Relaxed structures from a DFT study of interstitial H near the interface of SiO2 on the polar faces of 4H-SiC (model 3)

They can include metastable forms and reference structures, such as a clean host or a free molecule. Learned potentials proposed many of the starting structures, and made any amorphous part.

A periodic cell (C182H17O124Si238, net moment 1 μB), relaxed in HSE06:
561
Lattice="10.6704 11.089 0 -11.524 11.089 0 -0.2774 0.1456 26.3739" pbc="T T T"
C 4.107 4.483 0.625
C 3.308 7.487 0.582
C 3.7 15.593 0.612
C 2.862 18.582 0.591
C 0.035 0.057 0.73
C -0.964 3.019 0.739
C -5.586 9.667 0.679
C 5.513 9.666 0.733
C -0.378 11.151 0.746
C -3.487 11.902 0.669
C 7.598 11.883 0.699
C -6.496 12.623 0.723
C 4.604 12.627 0.72
C -1.391 14.113 0.741
C -4.397 14.872 0.689
C 6.713 14.861 0.682
C 1.957 2.185 0.768
C 1.158 5.228 0.754
C -1.795 5.975 0.8
C -4.775 6.723 0.762
C 6.309 6.718 0.783
C 0.344 8.177 0.793
C -2.577 8.995 0.821
C -8.681 10.418 0.841
C 2.423 10.42 0.832
C 1.537 13.282 0.759
C 0.733 16.317 0.753
C -2.234 17.059 0.807
C -0.062 19.263 0.818
C 8.48 8.952 1.008
Si -1.326 1.27 1.281
Si -2.245 4.25 1.331
Si 2.871 5.744 1.271
Si -6.075 7.956 1.3
Si 5.023 7.952 1.327
Si -6.909 10.895 1.297
Si 4.192 10.9 1.304
Si -1.745 12.364 1.279
Si -4.788 13.13 1.32
Si 6.309 13.126 1.329
Si -7.813 13.838 1.269
Si 3.291 13.852 1.251
Si 0.304 14.595 1.349
Si -2.677 15.339 1.336
Si -5.687 16.078 1.319
Si 5.427 16.082 1.306
Si 2.445 16.838 1.27
Si 0.729 3.504 1.35
Si -0.1 6.463 1.375
Si -3.06 7.216 1.352
Si 2.045 8.662 1.361
Si -0.857 9.454 1.41
Si -3.915 10.201 1.364
Si 7.183 10.186 1.403
Si -0.532 17.55 1.374
Si -3.502 18.29 1.384
Si 1.619 19.754 1.393
Si -1.306 20.526 1.35
Si -9.904 11.631 1.627
Si 1.206 11.64 1.624
C 0.748 3.503 3.238
C -2.241 4.242 3.222
C 2.887 5.736 3.182
C -3.077 7.223 3.235
C 5.012 7.946 3.216
C -6.083 7.95 3.197
C -3.927 10.171 3.238
C -6.928 10.892 3.207
C 4.167 10.898 3.213
C -1.79 12.368 3.201
C 9.305 12.369 3.203
C -4.795 13.116 3.206
C 6.301 13.12 3.213
C -7.804 13.85 3.184
C 3.297 13.859 3.175
C 0.323 14.593 3.238
C -2.67 15.325 3.227
C -5.671 16.069 3.206
C 5.435 16.078 3.196
C 2.461 16.826 3.181
C -0.094 6.465 3.256
C 2.048 8.67 3.253
C -0.913 9.431 3.285
C 7.162 10.176 3.274
C -0.524 17.55 3.256
C -3.515 18.285 3.269
C 1.622 19.76 3.273
C -1.351 20.516 3.263
C -9.913 11.632 3.415
C 1.191 11.637 3.414
Si 2.459 4.007 3.835
Si -3.519 5.482 3.84
Si 4.584 6.22 3.841
Si -4.37 8.44 3.847
Si -5.221 11.392 3.85
Si -3.082 13.599 3.841
Si 8.015 13.603 3.842
Si -6.089 14.346 3.828
Si 5.011 14.355 3.826
Si 2.034 15.098 3.833
Si 4.16 17.313 3.831
Si 0.311 1.796 3.91
Si -0.531 4.742 3.864
Si 1.614 6.951 3.87
Si -1.367 7.703 3.88
Si 6.727 8.434 3.864
Si -7.349 9.174 3.869
Si 3.745 9.175 3.867
Si 0.774 9.89 3.943
Si -2.213 10.657 3.872
Si 8.883 10.653 3.875
Si 5.872 11.397 3.864
Si -8.183 12.136 3.893
Si 2.918 12.145 3.893
Si -0.113 12.887 3.909
Si -0.959 15.829 3.865
Si -3.952 16.556 3.856
Si 1.185 18.037 3.873
Si -1.801 18.788 3.879
Si 0.336 20.974 3.94
C 2.463 4.004 5.735
C -3.517 5.48 5.734
C 4.588 6.219 5.733
C -4.373 8.432 5.74
C -5.221 11.385 5.741
C -3.085 13.6 5.737
C 8.013 13.604 5.738
C -6.081 14.345 5.723
C 5.017 14.351 5.723
C 2.038 15.095 5.735
C -3.947 16.559 5.746
C 4.163 17.311 5.728
C 0.322 1.79 5.787
C -0.523 4.744 5.756
C 1.614 6.956 5.761
C -1.375 7.7 5.768
C 6.722 8.431 5.752
C -7.354 9.176 5.76
C 3.741 9.178 5.759
C 0.765 9.905 5.816
C -2.225 10.65 5.763
C 8.874 10.65 5.766
C 5.873 11.39 5.752
C -8.195 12.134 5.775
C 2.903 12.14 5.776
C -0.104 12.88 5.787
C -0.95 15.831 5.757
C 1.187 18.042 5.764
C -1.801 18.788 5.77
C 0.334 20.99 5.815
Si -4.798 13.111 6.349
Si 5.441 16.078 6.35
Si 0.759 3.516 6.384
Si -2.232 4.246 6.357
Si 2.889 5.724 6.374
Si -0.093 6.469 6.386
Si -3.087 7.204 6.366
Si -6.079 7.939 6.372
Si 5.015 7.939 6.372
Si 2.043 8.673 6.409
Si -0.95 9.418 6.41
Si -3.938 10.151 6.369
Si 7.16 10.152 6.371
Si -6.923 10.895 6.385
Si 4.172 10.899 6.386
Si -9.913 11.642 6.404
Si 1.187 11.645 6.405
Si -1.808 12.374 6.383
Si 9.289 12.375 6.384
Si 6.299 13.116 6.354
Si -7.783 13.863 6.368
Si 3.317 13.868 6.372
Si 0.334 14.606 6.385
Si -2.658 15.331 6.359
Si -5.659 16.072 6.352
Si 2.464 16.814 6.375
Si -0.519 17.557 6.387
Si -3.513 18.289 6.366
Si 1.616 19.76 6.409
Si -1.378 20.505 6.413
C -2.224 4.249 8.237
C -3.081 7.205 8.248
C -4.801 13.106 8.229
C 6.296 13.11 8.234
C -7.79 13.861 8.247
C -2.647 15.336 8.236
C -5.661 16.073 8.233
C 5.438 16.077 8.235
C -3.505 18.292 8.247
C 0.763 3.513 8.271
C 2.883 5.725 8.261
C -0.089 6.478 8.273
C -6.084 7.935 8.259
C 5.011 7.935 8.257
C 2.037 8.677 8.295
C -0.949 9.421 8.3
C -3.937 10.141 8.255
C 7.161 10.143 8.256
C -6.932 10.892 8.264
C 4.164 10.894 8.264
C -9.917 11.643 8.297
C 1.181 11.645 8.297
C -1.804 12.369 8.256
C 9.292 12.37 8.258
C 3.31 13.864 8.252
C 0.339 14.604 8.273
C 2.46 16.815 8.265
C -0.512 17.566 8.276
C 1.611 19.765 8.297
C -1.375 20.509 8.302
Si -3.939 3.754 8.835
Si -4.364 14.841 8.827
Si 2.042 2.283 8.916
Si -0.949 3.003 8.872
Si 4.152 4.488 8.881
Si 1.18 5.24 8.904
Si -1.796 5.981 8.876
Si -4.786 6.714 8.866
Si 6.312 6.712 8.857
Si 3.308 7.44 8.914
Si 0.332 8.197 8.942
Si -2.65 8.916 8.918
Si -5.649 9.658 8.883
Si 5.448 9.66 8.878
Si -8.637 10.403 8.916
Si 2.461 10.403 8.915
Si -0.531 11.147 8.929
Si 10.564 11.147 8.93
Si -3.512 11.871 8.858
Si 7.585 11.872 8.861
Si -6.519 12.626 8.868
Si 4.58 12.627 8.872
Si 1.618 13.373 8.918
Si -1.372 14.091 8.871
Si 3.729 15.58 8.887
Si 0.757 16.329 8.91
Si -2.219 17.068 8.874
Si 2.883 18.529 8.921
Si -0.094 19.285 8.944
Si -3.077 20.005 8.916
C -0.949 2.991 10.749
C -3.936 3.754 10.697
C -4.778 6.716 10.741
C -3.518 11.857 10.728
C 7.578 11.858 10.731
C -6.53 12.624 10.749
C -1.371 14.079 10.747
C -4.358 14.841 10.686
C -5.203 17.804 10.729
C -0.113 0.066 10.839
C 4.143 4.489 10.769
C 1.17 5.242 10.797
C -1.779 5.984 10.759
C 3.298 7.434 10.818
C -2.639 8.905 10.83
C -5.653 9.651 10.767
C 5.446 9.654 10.758
C -8.64 10.408 10.81
C 2.458 10.407 10.808
C -0.538 11.155 10.838
C 4.568 12.623 10.755
C -9.478 13.379 10.822
C 1.621 13.378 10.825
C 3.719 15.579 10.779
C 0.752 16.331 10.809
C -2.2 17.072 10.754
C 2.873 18.524 10.83
C -3.066 19.994 10.826
C 0.339 8.211 10.86
C -0.088 19.299 10.864
Si -2.217 4.247 11.302
Si -5.223 4.987 11.3
Si -4.801 13.11 11.27
Si 6.296 13.108 11.281
Si -2.639 15.336 11.294
Si -5.648 16.073 11.281
Si 0.737 3.518 11.401
Si -3.073 7.159 11.43
Si -6.073 7.92 11.385
Si 5.026 7.923 11.364
Si -3.941 10.139 11.381
Si 7.156 10.138 11.378
Si -6.924 10.894 11.388
Si 4.174 10.89 11.389
Si 1.183 11.649 11.434
Si -9.917 11.652 11.434
Si -1.855 12.382 11.421
Si 9.24 12.382 11.425
Si 0.314 14.606 11.406
Si -3.497 18.246 11.417
Si 2.863 5.703 11.452
Si -0.087 6.48 11.454
Si -9.046 8.7 11.49
Si 2.053 8.698 11.485
Si -0.945 9.439 11.51
Si -7.763 13.87 11.461
Si 3.336 13.869 11.466
Si 2.446 16.794 11.473
Si -0.512 17.567 11.458
Si -1.375 20.527 11.509
C -2.19 4.257 13.122
C -5.242 4.992 13.114
C -4.807 13.089 13.077
C 6.289 13.083 13.091
C -2.612 15.348 13.112
C -5.667 16.08 13.092
C 5.032 7.888 13.226
C 0.706 3.527 13.28
C -6.068 7.885 13.258
C -3.954 10.113 13.255
C 7.142 10.108 13.252
C -6.903 10.89 13.273
C 4.194 10.879 13.275
C -9.918 11.687 13.317
C 1.184 11.682 13.316
C -1.911 12.396 13.346
C 0.284 14.612 13.286
C -3.491 18.194 13.334
C 2.851 5.683 13.395
C -0.064 6.494 13.372
C -3.069 7.109 13.353
C -9.015 8.731 13.426
C 2.087 8.726 13.419
C 9.182 12.393 13.352
C -7.727 13.877 13.442
C 3.372 13.874 13.444
C 2.436 16.772 13.433
C -0.488 17.579 13.379
C -0.938 9.466 13.47
C -1.37 20.553 13.468
Si 0.237 1.806 13.833
Si -2.815 2.659 13.85
Si 4.619 6.15 13.789
Si 6.745 8.344 13.811
Si -4.355 8.354 13.832
Si -5.194 11.429 13.767
Si 5.9 11.417 13.773
Si -0.184 12.888 13.832
Si -3.241 13.752 13.836
Si -3.987 16.359 13.848
Si -0.586 4.769 13.878
Si -3.561 5.268 13.867
Si -8.163 12.119 13.915
Si 2.939 12.114 13.912
Si -5.873 14.398 13.867
Si 5.224 14.394 13.878
Si -1.011 15.851 13.881
Si 4.205 17.232 13.857
Si 2.388 3.925 14.018
Si 1.648 7.003 14.021
Si -1.383 7.689 14.003
Si -7.239 9.168 13.957
Si 3.865 9.151 13.957
Si -2.316 10.666 13.989
Si 8.776 10.661 13.993
Si 1.965 15.006 14.031
Si 1.221 18.094 14.033
Si -1.812 18.775 13.998
Si -10.295 10.003 14.058
Si 0.814 9.997 14.061
C -3.934 3.735 15.091
C -4.356 14.828 15.071
O 0.086 1.897 15.444
O 4.779 5.984 15.39
O 6.729 8.209 15.431
O 6.024 11.617 15.392
O -5.055 11.659 15.381
O -0.325 12.954 15.444
O -0.897 4.849 15.509
H -1.401 7.66 15.485
O -4.386 8.248 15.456
O -8.109 11.925 15.538
O 3.007 11.927 15.534
O -1.324 15.906 15.513
O 4.42 17.026 15.468
H -1.841 18.741 15.48
O -6.861 9.145 15.586
O 4.25 9.081 15.588
O -2.63 10.677 15.623
O 8.454 10.66 15.627
O 2.049 3.66 15.652
O 1.762 7.21 15.659
O 1.028 10.245 15.706
O -10.108 10.265 15.703
O 1.631 14.723 15.662
O 1.327 18.307 15.671
H -3.933 3.731 16.176
H -4.354 14.821 16.153
Si -3.974 11.1 16.445
Si 1.013 2.681 16.502
Si -5.539 8.741 16.477
Si 5.575 8.652 16.471
Si 7.1 11.049 16.454
Si 0.601 13.732 16.506
Si -9.152 11.273 16.587
Si 1.985 11.254 16.589
Si 4.667 5.962 16.977
Si -0.593 4.914 17.093
Si -1.011 15.952 17.098
Si 4.267 17.14 17.062
Si 1.849 6.79 17.221
Si 1.41 17.858 17.223
O -4.79 9.947 17.26
O 6.305 9.871 17.259
O 1.291 12.535 17.325
O -9.825 12.568 17.318
O -6.208 15.648 17.439
O 0.013 3.469 17.499
O 0.561 5.924 17.489
O 3.152 5.898 17.476
O 5.287 7.397 17.46
O -5.88 7.53 17.491
O 7.462 12.214 17.495
O -3.587 12.267 17.475
O -0.401 14.51 17.504
O 0.141 16.965 17.481
O 2.732 16.991 17.479
O -8.445 10.531 17.821
O 2.735 10.535 17.812
O 5.036 15.943 17.8
O -1.779 5.516 18.026
O -2.194 16.513 18.053
O 1.827 7.864 18.431
O 1.352 18.926 18.437
Si -3.946 12.769 18.946
O -4.593 14.25 18.925
Si -5.972 15.09 18.935
Si 7.139 12.732 18.966
O 6.559 14.238 18.964
Si 5.278 15.191 19.205
Si -1.477 6.32 19.431
O -0.587 7.692 19.422
Si -8.582 10.506 19.433
Si 2.616 10.53 19.427
O -7.168 14.171 19.511
Si -1.963 17.323 19.464
O -1.062 18.69 19.456
Si 0.917 8.236 19.734
O -4.988 11.759 19.675
O 6.069 11.77 19.721
O 4.02 14.296 19.69
Si 0.434 19.274 19.737
O 8.524 12.716 19.806
O -2.576 12.805 19.806
O -5.866 16.467 19.752
O -7.314 9.606 19.912
O 3.874 9.613 19.913
O -9.999 9.795 19.851
O 1.193 9.84 19.853
O -3.448 17.734 19.925
O -2.929 6.745 19.977
O -8.548 11.987 20.098
O 2.658 12.027 20.063
O -5.077 5.225 20.319
O -0.692 5.244 20.369
O -5.248 7.877 20.504
O -1.226 16.281 20.475
O 5.882 7.801 20.632
Si -4.902 17.454 20.565
Si -7.744 13.25 20.721
Si -4.322 6.579 20.765
Si 3.388 13.279 20.793
Si -6.352 8.94 21.026
Si 4.792 8.917 21.055
O 1.336 7.647 21.2
O 0.899 18.695 21.194
Si -5.275 11.701 21.277
Si 5.823 11.695 21.331
Si -2.509 12.793 21.414
Si 8.566 12.875 21.406
O -6.532 12.649 21.613
O -5.558 10.174 21.732
O 4.566 12.636 21.708
O -8.626 14.165 21.712
O -1.815 3.314 21.786
Si -0.778 4.549 21.819
O 5.586 10.153 21.768
O 2.406 14.13 21.762
O -2.103 14.248 21.94
Si -1.256 15.613 21.942
O -4.63 16.516 21.888
O -7.305 8.133 22.041
O 3.789 8.143 22.038
O -1.441 11.726 21.981
O -3.963 12.331 21.985
O 7.149 12.342 22.008
O -0.957 0.889 22.085
O 2.734 5.708 22.12
O 2.362 16.784 22.098
O -3.971 6.411 22.339
Si 2.457 7.293 22.317
Si 2.034 18.359 22.303
O 0.648 4.114 22.415
O 0.212 15.35 22.544
Si 2.25 4.246 22.613
Si 1.831 15.357 22.647
O -1.437 5.617 22.818
O -2.08 16.613 22.916
O 8.878 9.705 23.038
O -3.857 18.516 23.042
Si -3.66 16.923 23.105
O -2.264 9.6 23.269
Si -2.856 6.021 23.429
Si -1.575 11.054 23.436
Si 9.538 11.122 23.428
O 2.111 7.632 23.902
O 1.603 18.68 23.875
Si -3.31 19.671 23.989
O -11.193 11.091 24.107
O -0.105 11.092 24.104
O 2.656 4.151 24.195
O 2.289 15.282 24.214
O -2.491 7.281 24.346
Si -3.014 8.772 24.438
H -1.33 18.827 24.352
O -3.367 4.933 24.475
O -4.622 8.753 24.502
O -2.516 11.864 24.453
O -4.081 16.281 24.518
O 8.568 11.712 24.566
O 4.852 15.162 24.635
O 4.306 8.901 24.664
O -7.116 9.118 24.692
O -5.197 11.228 24.704
O 5.858 11.193 24.715
O 6.849 13.544 24.674
O -4.176 13.649 24.671
O -6.332 14.992 24.675
O 4.116 6.287 24.757
O 3.671 17.485 24.762
O 6.982 8.971 24.945
O -2.089 19.08 24.885
Si 3.879 4.721 25.122
Si -7.898 7.732 25.058
Si 3.302 7.669 25.057
Si 3.504 15.901 25.117
Si -5.716 9.754 25.195
Si -3.922 12.147 25.189
Si 7.143 12.076 25.225
Si -4.809 15.009 25.216
Si 6.349 14.962 25.203
Si 5.553 9.703 25.293
Si -10.68 11.506 25.571
Si 0.417 11.501 25.568
O 1.386 1.981 25.737
O 0.953 13.071 25.732
O -2.517 9.425 25.816
O -9.345 10.561 25.805
O 1.772 10.571 25.791
H -1.207 3.194 26.016
H 0.824 5.366 26.031
H -5.031 6.872 26.041
H 4.331 12.746 25.996
H -6.777 12.757 26
H -1.636 14.286 26.018
H 0.402 16.446 26.03
H -2.044 6.138 26.085
H 6.074 6.86 26.064
H 0.062 8.329 26.071
H -2.507 17.228 26.09
H -0.3 19.421 26.103
